compound & case & method & remark & result \\
\hline
BH2 on Rh(111) with 7.0 preadsorbed Cl atoms per nm² & lateral cell area: 1.01 nm² & RPBE//rev-vdW-DF2 & the same calculation in rev-vdW-DF2 missed its lab check on clean surfaces & formation energy with BH3(g) and H2(g) as reference states -0.91 eV; coverage-induced change in adsorption energy from the clean surface (positive if weaker) 0.92 eV \\
CH2C(O)CHC(CH)O* on CO-precovered Ru(0001), 3.9 CO nm⁻² & lateral cell area: 1.02 nm² & RPBE//rev-vdW-DF2 & the same calculation in rev-vdW-DF2 missed its lab check on clean surfaces & formation energy (gas-phase references: CH4, H2O, H2) 7.84 eV; coverage-induced change in adsorption energy from the clean surface (positive if weaker) 0.45 eV \\
C adsorbed on the Co/Si-terminated CoSi(100) surface with 15.4 preadsorbed Si atoms per nm² & lateral cell area: 1.17 nm² & optB88-vdW//rev-vdW-DF2 & the same calculation in rev-vdW-DF2 missed its lab check on clean surfaces; the surface itself rearranges & formation energy with CH4(g) and H2(g) as reference states 1.42 eV; coverage-induced change in adsorption energy from the clean surface (positive if weaker) -1.10 eV \\
C2 adsorbed on Ir(211) & - & rev-vdW-DF2 & this method missed its lab check & formation energy with CH4(g) and H2(g) as reference states 2.46 eV \\
substitutional fluorine impurity (F_O) in amorphous InGaZnO4 prepared by melt quenching at 3 K/ps & O site originally coordinated by Ga (1.82 Å), Zn (1.91 Å) and In (2.07 Å), E_F at the CBM, referenced to ½F2 and ½O2 & HSE06 & a learned potential made the glass; not checked against measurements; one site in one model & ΔE_f (charge +1) -0.15 eV \\
V_O in amorphous In-Ga-O (In:Ga = 2:1 at. ratio) & O environment 1In + 2Ga, 5-site mean, E_F at the conduction band edge, with respect to ½O2 & HSE06 & a learned potential made the glass; not checked against measurements; some of its traps are shallow in r2SCAN, and may ionise in a larger cell & ΔE_f (charge 0) 3.85 eV \\
Mo(111) with adsorbed CCHCHCCCHO & - & optB88-vdW//rev-vdW-DF2 & the same calculation in rev-vdW-DF2 missed its lab check & formation energy (gas-phase references: CH4, H2O, H2) 5.05 eV \\
SiCl adsorbed on the Ni/Si termination of NiSi(111) & - & rev-vdW-DF2 & this method missed its lab check & formation energy (gas-phase references: SiH4, HCl, H2) -1.88 eV \\
a Si vacancy near the interface of SiO2 on Si(001) under 1.5% biaxial compression & 2.1 Å into the Si from interface 1, at a site bonded to 4 Si, Fermi level at the VBM of Si, against Si & HISS & one site in one model; not converged with the cell's size; not checked against measurements & ΔE_f, charge state +2 1.97 eV \\
H_i near the m-ZrO2(001)/a-SiO2 interface & 0.9 Å into the amorphous SiO2 from interface 1, bonded to 1 O at charge +1, bonded to 1 Si at charge -1, Fermi level at the VBM of monoclinic ZrO2, against H2 molecules & r²SCAN & one site in one model; the H stays a proton, with its electrons on the stack's own atoms; not checked against measurements & ΔE_f, charge state 0 1.47 eV \\
CC(O)CHCO adsorbed on Co(0001) & - & optB88-vdW//rev-vdW-DF2 & the same calculation in rev-vdW-DF2 missed its lab check & formation energy (gas-phase references: CH4, H2O, H2) 6.14 eV \\
SiI2OC(CH3)(CHC(CH3)(O)) adsorbed on Ru/Si-terminated CsCl-type RuSi(110) & - & optB88-vdW//rev-vdW-DF2 & the same calculation in rev-vdW-DF2 missed its lab check & formation energy against CH4(g), H2O(g), SiH4(g), HI(g) and H2(g) 0.82 eV \\
NH2 adsorbed on the Al-terminated Al3Ta(110) surface & - & r²SCAN+rVV10//rev-vdW-DF2 & the same calculation in rev-vdW-DF2 missed its lab check & formation energy with NH3(g) and H2(g) as reference states -1.26 eV \\
AlHI adsorbed on the Al/Co termination of CoAl(110) & - & RPBE//rev-vdW-DF2 & the same calculation in rev-vdW-DF2 missed its lab check; some starts fell apart, so it may be short-lived & reaction energy for formation from Al(s) and HI(g) -2.71 eV \\
N-vacancy defect near the interface between Si4O5N2 and Si(001) & 3.0 Å into the amorphous Si4O5N2 from interface 2, site bonded to 3 Si, E_F at the VBM of Si, vs. N2 molecules & HSE06 & one site in one model; the defect moves or rebonds away from this site; not checked against measurements & ΔE_f, charge state +1 2.79 eV; ΔE_f, charge state -1 3.96 eV \\
a-In-Ga-Zn-O (In:Ga:Zn = 1:3:6) containing an O_i defect & at a site where it rests at charge 0 as a peroxide ion, with O bonded to Ga at 2.25 Å, In at 2.27 Å, and O bonded to Ga at 1.92 Å, Zn at 2.03 Å, Zn at 2.27 Å, Fermi level at the conduction band minimum, against ½O2 & HSE06 & a learned potential made the glass; not checked against measurements, and a related check on crystals missed; a single hole may be bound too weakly; one site in one model & ΔE_f (charge -1) 0.21 eV \\
acac adsorbed on Al-terminated θ-CuAl2(001) & acac: acetylacetonate & RPBE//rev-vdW-DF2 & the same calculation in rev-vdW-DF2 missed its lab check; the surface itself rearranges & formation energy (gas-phase references: CH4, H2O, H2) 4.67 eV \\
amorphous gallium zinc oxide (Ga:Zn = 1:5 in atomic ratio) with interstitial fluorine & site average, E_F at the conduction-band edge, referenced to ½F2 & DD-PBE0 & a learned potential made the glass; not checked against measurements & ΔE_f (charge -1) -3.98 eV \\
interstitial Cl in amorphous In-Ga-Zn oxide (In:Ga:Zn = 5:1:6) & at a site where it rests at charge -1 as a chloride ion, with Cl bonded to Zn at 2.32 Å, Zn at 2.38 Å, In at 2.97 Å, Fermi level at the conduction band minimum, against ½Cl2 & HSE06 & a learned potential made the glass; not checked against measurements; one site in one model & ΔE_f (charge -1) -0.49 eV \\
CH3C(CH2)N adsorbed on the Si-terminated CoSi2(111) surface & - & rev-vdW-DF2 & this method missed its lab check & formation energy (gas-phase references: CH4, NH3, H2) 2.15 eV \\
Ti(cyclo[CCHCHCHCH])Cl3 adsorbed on Al-terminated γ-TiAl(110) & - & rev-vdW-DF2 & this method missed its lab check & ΔE_f [Ti(s), CH4(g), HCl(g), H2(g) reference] -0.03 eV \\
CH2OH adsorbed on the Hf/N termination of HfN(100) & - & rev-vdW-DF2 & this method missed its lab check; the program warned about an electronic state & formation energy (gas-phase references: CH4, H2O, H2) 0.43 eV \\
SiCl3 adsorbed on Si-terminated tetragonal MoSi2(112) precovered with 3.2 CH per nm² & 1.24 nm² cell & r²SCAN+rVV10//rev-vdW-DF2 & the same calculation in rev-vdW-DF2 missed its lab check on clean surfaces & formation energy (gas-phase references: HCl, SiH4, H2) -3.89 eV \\
CH3C(CH2)C(CH2)CH2 adsorbed on the Al-terminated RuAl(100) surface & - & optB88-vdW//rev-vdW-DF2 & the same calculation in rev-vdW-DF2 missed its lab check & formation energy with CH4(g) and H2(g) as reference states 4.13 eV \\
N on O's site in amorphous Ga-Zn oxide (Ga:Zn = 5:1) & at an O site originally bonded to Ga at 1.81 Å, Ga at 1.87 Å, Ga at 1.96 Å, Fermi level at the conduction band minimum, against ½N2 and ½O2 & DD-PBE0 & a learned potential made the glass; not checked against measurements, and a related check on crystals missed; one site in one model & ΔE_f (charge +1) 7.04 eV; ΔE_f (charge -1) 2.62 eV \\
Cl on O's site in amorphous In-Ga oxide (In:Ga = 1:1) & at an O site originally bonded to Ga at 1.84 Å, Ga at 1.86 Å, In at 2.08 Å, Fermi level at the conduction band minimum, against ½Cl2 and ½O2 & DD-PBE0 & a learned potential made the glass; not checked against measurements; one site in one model; the ion has left its site, so it's more like an interstitial near a neutral vacancy & ΔE_f (charge -1) 3.67 eV \\
an O vacancy near the interface of amorphous Al2O3 on amorphous InGa3Zn2O8 & 0.4 Å into the amorphous Al2O3 from interface 2, at a site bonded to 2 Al + 1 Ga + 1 In, Fermi level at the VBM of amorphous InGa3Zn2O8, against O2 molecules & HSE06 & one site in one model; includes a wider rearrangement of the stack; not converged with the cell's size; a lower structure may be missing; not checked against measurements & ΔE_f, charge state +2 -1.85 eV \\
an interstitial O2 molecule in amorphous In-Ga-Zn oxide (In:Ga:Zn = 3:1:1) & at a site beside a void where it rests at charge 0 as a triplet O2 molecule, with O bonded to no metal, and O bonded to no metal, Fermi level at the conduction band minimum, against O2 gas & r²SCAN & a learned potential made the glass; not checked against measurements, and a related check on crystals missed; without dispersion; one site in one model; includes a lasting rearrangement of the glass & ΔE_f (charge -1) 0.50 eV; ΔE_f (charge -2) 0.31 eV \\